Calculated properties

L12 PdCu3 (space group Pm-3m) by r²SCAN + Boltzmann transport with electron-phonon scattering (remark: this method missed its lab check on Hall coefficients for a constant mean free path) => normal Hall coefficient at 295 K (low field, negative for n-type conduction) -0.714 ×10⁻¹⁰ m³/C, phonon-limited μ_H(295 K) 26 cm² V⁻¹ s⁻¹
Hf1 Rh1 Si1 (space group Pnma), r2SCAN-optimized geometry with lattice parameters b < a < c by LAK + Boltzmann transport with a constant relaxation time (remark: the same calculation in r2SCAN missed its lab check on Hall coefficients for a constant mean free path; a component's sign depends on the scattering that is assumed) => ordinary Hall coefficient R_0 at 295 K in a weak field parallel to a (negative for electron-like carriers) -0.046 ×10⁻¹⁰ m³/C, 295 K ordinary Hall coeff. (low field, B along b, − for electrons, + for holes) 2.55 ×10⁻¹⁰ m³/C, 295 K low-field ordinary Hall coefficient (B along c, electrons negative, holes positive) 1.28 ×10⁻¹⁰ m³/C, 295 K ordinary Hall coeff. (low field, avg. over directions, − for electrons, + for holes) 1.26 ×10⁻¹⁰ m³/C
Cu4 Se3 Tl1 (space group P4/mmm), r²SCAN geometry by HSE06 + Boltzmann transport with a constant relaxation time (remark: the same calculation in r2SCAN missed its lab check on Hall coefficients for a constant mean free path; the mean Hall coefficient's sign depends on the scattering that is assumed; so anisotropic that a polycrystal's value can lie far from the mean) => ordinary Hall coefficient R_0 at 295 K in a weak field parallel to a (negative for electron-like carriers) -2.84 ×10⁻¹⁰ m³/C, 295 K low-field ordinary Hall coefficient (B along c, electrons negative, holes positive) 3.12 ×10⁻¹⁰ m³/C, 295 K ordinary Hall coeff. (low field, avg. over directions, − for electrons, + for holes) -0.852 ×10⁻¹⁰ m³/C
MoNiP2 (space group P63/mmc), r2SCAN structure by LAK + Boltzmann transport with a constant mean free path (remark: the same calculation in r2SCAN missed its lab check; the mean Hall coefficient's sign depends on the scattering that is assumed) => ordinary Hall coefficient R_0 at 295 K in a weak field parallel to a (negative for electron-like carriers) 2.87 ×10⁻¹⁰ m³/C, 295 K low-field ordinary Hall coefficient (B along c, electrons negative, holes positive) -11.1 ×10⁻¹⁰ m³/C, 295 K ordinary Hall coeff. (low field, avg. over directions, − for electrons, + for holes) -1.78 ×10⁻¹⁰ m³/C
Mo1 Ni1 P8 (space group P-31c), r²SCAN geometry by r²SCAN + spin-orbit coupling + Boltzmann transport with a constant mean free path (remark: the same calculation in r2SCAN missed its lab check; the mean Hall coefficient's sign depends on the scattering that is assumed) => ordinary Hall coefficient R_0 at 295 K in a weak field parallel to a (negative for electron-like carriers) 8.13 ×10⁻¹⁰ m³/C, 295 K low-field ordinary Hall coefficient (B along c, electrons negative, holes positive) 17.5 ×10⁻¹⁰ m³/C, 295 K ordinary Hall coeff. (low field, avg. over directions, − for electrons, + for holes) 11.3 ×10⁻¹⁰ m³/C
Ni5 Sb2 (space group C2/m), r2SCAN-optimized geometry with lattice parameters b < c < a by r²SCAN + Boltzmann transport with a constant relaxation time (remark: this method missed its lab check on Hall coefficients for a constant mean free path; the mean Hall coefficient's sign depends on the scattering that is assumed) => 295 K ordinary Hall coeff. (low field, avg. over directions, − for electrons, + for holes) 0.431 ×10⁻¹⁰ m³/C
Al5 Mo1 (space group P6322), r²SCAN geometry by HSE06 + Boltzmann transport with a constant relaxation time (remark: the same calculation in r2SCAN missed its lab check on Hall coefficients for a constant mean free path; a component's sign depends on the scattering that is assumed) => ordinary Hall coefficient R_0 at 295 K in a weak field parallel to a (negative for electron-like carriers) -3.75 ×10⁻¹⁰ m³/C, 295 K low-field ordinary Hall coefficient (B along c, electrons negative, holes positive) -1.68 ×10⁻¹⁰ m³/C, 295 K ordinary Hall coeff. (low field, avg. over directions, − for electrons, + for holes) -3.06 ×10⁻¹⁰ m³/C
Ba1 Ge2 Mg2 (space group I4/mmm), r²SCAN geometry by PBEsol + Boltzmann transport with a constant relaxation time (remark: the same calculation in r2SCAN missed its lab check on Hall coefficients for a constant mean free path; the mean Hall coefficient's sign depends on the scattering that is assumed) => ordinary Hall coefficient R_0 at 295 K in a weak field parallel to a (negative for electron-like carriers) 1.79 ×10⁻¹⁰ m³/C, 295 K low-field ordinary Hall coefficient (B along c, electrons negative, holes positive) 11.7 ×10⁻¹⁰ m³/C, 295 K ordinary Hall coeff. (low field, avg. over directions, − for electrons, + for holes) 5.11 ×10⁻¹⁰ m³/C
fcc Ca (space group Fm-3m), r²SCAN geometry by r²SCAN + Boltzmann transport with a constant mean free path (remark: this method missed its lab check; the bands' parts of the mean Hall coefficient nearly cancel, so unequal scattering could change even its sign) => normal Hall coefficient at 295 K (low field, negative for n-type conduction) -0.293 ×10⁻¹⁰ m³/C
Lu1 Ni1 Pb1 (space group P-62m), r²SCAN geometry by HSE06 + Boltzmann transport with a constant mean free path (remark: the same calculation in r2SCAN missed its lab check; so anisotropic that a polycrystal's value can lie far from the mean) => ordinary Hall coefficient R_0 at 295 K in a weak field parallel to a (negative for electron-like carriers) 1.06 ×10⁻¹⁰ m³/C, 295 K low-field ordinary Hall coefficient (B along c, electrons negative, holes positive) 34.3 ×10⁻¹⁰ m³/C, 295 K ordinary Hall coeff. (low field, avg. over directions, − for electrons, + for holes) 12.1 ×10⁻¹⁰ m³/C
C7 Re2 Sc5 (space group Cmmm), at the r2SCAN equilibrium geometry, lattice constants ordered c < a < b by PBEsol + Boltzmann transport with a constant relaxation time (remark: the same calculation in r2SCAN missed its lab check on Hall coefficients for a constant mean free path; a component's sign depends on the scattering that is assumed; so anisotropic that a polycrystal's value can lie far from the mean) => ordinary Hall coefficient R_0 at 295 K in a weak field parallel to a (negative for electron-like carriers) 9.19 ×10⁻¹⁰ m³/C, 295 K ordinary Hall coeff. (low field, B along b, − for electrons, + for holes) 2.48 ×10⁻¹⁰ m³/C, 295 K low-field ordinary Hall coefficient (B along c, electrons negative, holes positive) 19.7 ×10⁻¹⁰ m³/C, 295 K ordinary Hall coeff. (low field, avg. over directions, − for electrons, + for holes) 10.5 ×10⁻¹⁰ m³/C
ZrCu2Zn (space group Fm-3m), r2SCAN structure by HSE06 + Boltzmann transport with a constant relaxation time (remark: the same calculation in r2SCAN missed its lab check on Hall coefficients for a constant mean free path) => normal Hall coefficient at 295 K (low field, negative for n-type conduction) 1.36 ×10⁻¹⁰ m³/C
Pd1 Sn4 (space group Ccce), at the r2SCAN equilibrium geometry, lattice constants ordered c < a < b by r²SCAN + spin-orbit coupling + Boltzmann transport with a constant mean free path (remark: the same calculation in r2SCAN missed its lab check; the mean Hall coefficient's sign depends on the scattering that is assumed) => ordinary Hall coefficient R_0 at 295 K in a weak field parallel to a (negative for electron-like carriers) -3.58 ×10⁻¹⁰ m³/C, 295 K ordinary Hall coeff. (low field, B along b, − for electrons, + for holes) 1.46 ×10⁻¹⁰ m³/C, 295 K low-field ordinary Hall coefficient (B along c, electrons negative, holes positive) -0.594 ×10⁻¹⁰ m³/C, 295 K ordinary Hall coeff. (low field, avg. over directions, − for electrons, + for holes) -0.906 ×10⁻¹⁰ m³/C
S6 Sn1 Ta3 (space group P63/mcm), r²SCAN geometry by PBEsol + Boltzmann transport with a constant relaxation time (remark: the same calculation in r2SCAN missed its lab check on Hall coefficients for a constant mean free path; so anisotropic that a polycrystal's value can lie far from the mean) => ordinary Hall coefficient R_0 at 295 K in a weak field parallel to a (negative for electron-like carriers) 7.01 ×10⁻¹⁰ m³/C, 295 K low-field ordinary Hall coefficient (B along c, electrons negative, holes positive) 14.3 ×10⁻¹⁰ m³/C, 295 K ordinary Hall coeff. (low field, avg. over directions, − for electrons, + for holes) 9.45 ×10⁻¹⁰ m³/C
α-Ta5Si3 (space group I4/mcm), r²SCAN geometry by r²SCAN + spin-orbit coupling + Boltzmann transport with a constant relaxation time (remark: the same calculation in r2SCAN missed its lab check on Hall coefficients for a constant mean free path) => ordinary Hall coefficient R_0 at 295 K in a weak field parallel to a (negative for electron-like carriers) -5.32 ×10⁻¹⁰ m³/C, 295 K low-field ordinary Hall coefficient (B along c, electrons negative, holes positive) -7.48 ×10⁻¹⁰ m³/C, 295 K ordinary Hall coeff. (low field, avg. over directions, − for electrons, + for holes) -6.04 ×10⁻¹⁰ m³/C
D8m W5Si3, r²SCAN geometry by PBEsol + Boltzmann transport with a constant mean free path (remark: the same calculation in r2SCAN missed its lab check; a component's sign depends on the scattering that is assumed) => ordinary Hall coefficient R_0 at 295 K in a weak field parallel to a (negative for electron-like carriers) -4.49 ×10⁻¹⁰ m³/C, 295 K low-field ordinary Hall coefficient (B along c, electrons negative, holes positive) -0.950 ×10⁻¹⁰ m³/C, 295 K ordinary Hall coeff. (low field, avg. over directions, − for electrons, + for holes) -3.31 ×10⁻¹⁰ m³/C
Ba1 Si2 Zn2 (space group I4/mmm), r²SCAN geometry by r²SCAN + Boltzmann transport with a constant relaxation time (remark: this method missed its lab check on Hall coefficients for a constant mean free path; a component's sign depends on the scattering that is assumed) => ordinary Hall coefficient R_0 at 295 K in a weak field parallel to a (negative for electron-like carriers) 5.80 ×10⁻¹⁰ m³/C, 295 K low-field ordinary Hall coefficient (B along c, electrons negative, holes positive) -1.62 ×10⁻¹⁰ m³/C, 295 K ordinary Hall coeff. (low field, avg. over directions, − for electrons, + for holes) 3.33 ×10⁻¹⁰ m³/C
Ba1 Pd1 Sn3 (space group I4mm), r²SCAN geometry by LAK + Boltzmann transport with a constant relaxation time (remark: the same calculation in r2SCAN missed its lab check on Hall coefficients for a constant mean free path; a component's sign depends on the scattering that is assumed) => ordinary Hall coefficient R_0 at 295 K in a weak field parallel to a (negative for electron-like carriers) 3.04 ×10⁻¹⁰ m³/C, 295 K low-field ordinary Hall coefficient (B along c, electrons negative, holes positive) 5.72 ×10⁻¹⁰ m³/C, 295 K ordinary Hall coeff. (low field, avg. over directions, − for electrons, + for holes) 3.93 ×10⁻¹⁰ m³/C
BaRhGe3 (space group I4mm), r2SCAN structure by r²SCAN + spin-orbit coupling + Boltzmann transport with a constant mean free path (remark: the same calculation in r2SCAN missed its lab check; a component's sign depends on the scattering that is assumed) => ordinary Hall coefficient R_0 at 295 K in a weak field parallel to a (negative for electron-like carriers) -0.725 ×10⁻¹⁰ m³/C, 295 K low-field ordinary Hall coefficient (B along c, electrons negative, holes positive) 2.72 ×10⁻¹⁰ m³/C, 295 K ordinary Hall coeff. (low field, avg. over directions, − for electrons, + for holes) 0.422 ×10⁻¹⁰ m³/C
Be17 Hf2 (space group R-3m), r²SCAN geometry by LAK + Boltzmann transport with a constant mean free path (remark: the same calculation in r2SCAN missed its lab check) => ordinary Hall coefficient R_0 at 295 K in a weak field parallel to a (negative for electron-like carriers) 3.27 ×10⁻¹⁰ m³/C, 295 K low-field ordinary Hall coefficient (B along c, electrons negative, holes positive) 1.89 ×10⁻¹⁰ m³/C, 295 K ordinary Hall coeff. (low field, avg. over directions, − for electrons, + for holes) 2.81 ×10⁻¹⁰ m³/C
D022 Al3Hf, r²SCAN geometry by LAK + Boltzmann transport with a constant mean free path (remark: the same calculation in r2SCAN missed its lab check; a component's sign depends on the scattering that is assumed) => ordinary Hall coefficient R_0 at 295 K in a weak field parallel to a (negative for electron-like carriers) 2.27 ×10⁻¹⁰ m³/C, 295 K low-field ordinary Hall coefficient (B along c, electrons negative, holes positive) 2.56 ×10⁻¹⁰ m³/C, 295 K ordinary Hall coeff. (low field, avg. over directions, − for electrons, + for holes) 2.37 ×10⁻¹⁰ m³/C
gamma TiAl, r²SCAN geometry by PBEsol + Boltzmann transport with a constant mean free path (remark: the same calculation in r2SCAN missed its lab check; a component's sign depends on the scattering that is assumed) => ordinary Hall coefficient R_0 at 295 K in a weak field parallel to a (negative for electron-like carriers) -0.299 ×10⁻¹⁰ m³/C, 295 K low-field ordinary Hall coefficient (B along c, electrons negative, holes positive) 0.562 ×10⁻¹⁰ m³/C, 295 K ordinary Hall coeff. (low field, avg. over directions, − for electrons, + for holes) -0.012 ×10⁻¹⁰ m³/C
S7 Y5 (space group C2/m), r2SCAN-optimized geometry with lattice parameters b < c < a by HSE06 + Boltzmann transport with a constant relaxation time (remark: the same calculation in r2SCAN missed its lab check on Hall coefficients for a constant mean free path; a component's sign depends on the scattering that is assumed; so anisotropic that a polycrystal's value can lie far from the mean) => 295 K ordinary Hall coeff. (low field, avg. over directions, − for electrons, + for holes) -12.4 ×10⁻¹⁰ m³/C
TaCr2 (space group Fd-3m), r2SCAN structure by r²SCAN + spin-orbit coupling + Boltzmann transport with a constant mean free path (remark: the same calculation in r2SCAN missed its lab check) => normal Hall coefficient at 295 K (low field, negative for n-type conduction) 0.920 ×10⁻¹⁰ m³/C
Cd3 Y1 (space group Cmcm), at the r2SCAN equilibrium geometry, lattice constants ordered c < a < b by r²SCAN + spin-orbit coupling + Boltzmann transport with a constant mean free path (remark: the same calculation in r2SCAN missed its lab check; the mean Hall coefficient's sign depends on the scattering that is assumed) => ordinary Hall coefficient R_0 at 295 K in a weak field parallel to a (negative for electron-like carriers) -0.999 ×10⁻¹⁰ m³/C, 295 K ordinary Hall coeff. (low field, B along b, − for electrons, + for holes) -0.211 ×10⁻¹⁰ m³/C, 295 K low-field ordinary Hall coefficient (B along c, electrons negative, holes positive) 3.98 ×10⁻¹⁰ m³/C, 295 K ordinary Hall coeff. (low field, avg. over directions, − for electrons, + for holes) 0.923 ×10⁻¹⁰ m³/C
Ag1 Li2 Sn2 (space group I41/amd), r²SCAN geometry by r²SCAN + spin-orbit coupling + Boltzmann transport with a constant relaxation time (remark: the same calculation in r2SCAN missed its lab check on Hall coefficients for a constant mean free path) => ordinary Hall coefficient R_0 at 295 K in a weak field parallel to a (negative for electron-like carriers) 4.70 ×10⁻¹⁰ m³/C, 295 K low-field ordinary Hall coefficient (B along c, electrons negative, holes positive) 2.33 ×10⁻¹⁰ m³/C, 295 K ordinary Hall coeff. (low field, avg. over directions, − for electrons, + for holes) 3.91 ×10⁻¹⁰ m³/C
Ga9 Rh2 (space group Pc), r2SCAN-optimized geometry with lattice parameters b < a < c by LAK + Boltzmann transport with a constant mean free path (remark: the same calculation in r2SCAN missed its lab check) => 295 K ordinary Hall coeff. (low field, avg. over directions, − for electrons, + for holes) -1.82 ×10⁻¹⁰ m³/C
La1 Pt1 Si2 (space group Cmcm), at the r2SCAN equilibrium geometry, lattice constants ordered c < a < b by LAK + Boltzmann transport with a constant mean free path (remark: the same calculation in r2SCAN missed its lab check; so anisotropic that a polycrystal's value can lie far from the mean) => ordinary Hall coefficient R_0 at 295 K in a weak field parallel to a (negative for electron-like carriers) 4.62 ×10⁻¹⁰ m³/C, 295 K ordinary Hall coeff. (low field, B along b, − for electrons, + for holes) 2.07 ×10⁻¹⁰ m³/C, 295 K low-field ordinary Hall coefficient (B along c, electrons negative, holes positive) 3.80 ×10⁻¹⁰ m³/C, 295 K ordinary Hall coeff. (low field, avg. over directions, − for electrons, + for holes) 3.50 ×10⁻¹⁰ m³/C
AgAuZn2 (space group Fm-3m), r2SCAN structure by LAK + Boltzmann transport with a constant mean free path (remark: the same calculation in r2SCAN missed its lab check) => normal Hall coefficient at 295 K (low field, negative for n-type conduction) 0.530 ×10⁻¹⁰ m³/C
Pt8In2As (space group P4/mmm), r2SCAN structure by r²SCAN + spin-orbit coupling + Boltzmann transport with a constant mean free path (remark: the same calculation in r2SCAN missed its lab check) => ordinary Hall coefficient R_0 at 295 K in a weak field parallel to a (negative for electron-like carriers) 10.1 ×10⁻¹⁰ m³/C, 295 K low-field ordinary Hall coefficient (B along c, electrons negative, holes positive) 10.4 ×10⁻¹⁰ m³/C, 295 K ordinary Hall coeff. (low field, avg. over directions, − for electrons, + for holes) 10.2 ×10⁻¹⁰ m³/C
Ni1 Te1 (space group R-3m), r²SCAN geometry by PBEsol + Boltzmann transport with a constant mean free path (remark: the same calculation in r2SCAN missed its lab check; without dispersion, so weakly bound layers or chains may lie too far apart) => ordinary Hall coefficient R_0 at 295 K in a weak field parallel to a (negative for electron-like carriers) 1.34 ×10⁻¹⁰ m³/C, 295 K low-field ordinary Hall coefficient (B along c, electrons negative, holes positive) 2.34 ×10⁻¹⁰ m³/C, 295 K ordinary Hall coeff. (low field, avg. over directions, − for electrons, + for holes) 1.67 ×10⁻¹⁰ m³/C
A7 P, r²SCAN geometry by r²SCAN + Boltzmann transport with a constant relaxation time (remark: this method missed its lab check on Hall coefficients for a constant mean free path; without dispersion, so weakly bound layers or chains may lie too far apart; the mean Hall coefficient's sign depends on the scattering that is assumed) => ordinary Hall coefficient R_0 at 295 K in a weak field parallel to a (negative for electron-like carriers) 25.3 ×10⁻¹⁰ m³/C, 295 K low-field ordinary Hall coefficient (B along c, electrons negative, holes positive) 6.96 ×10⁻¹⁰ m³/C, 295 K ordinary Hall coeff. (low field, avg. over directions, − for electrons, + for holes) 19.2 ×10⁻¹⁰ m³/C